First-principles data

At the r²SCAN level, cubic BN (F-43m) with Ge on 3.12% of the B sites (2.7×10²¹ cm⁻³) (periodic array of neutral dopants, at the undoped r2SCAN lattice) (remark: the same calculation in HSE06 missed its lab check) shows a [m_opt(SOC) − m_opt(no SOC)]/m_opt(no SOC) for the rigid-band pristine host with the same number of electrons of 0.0 %.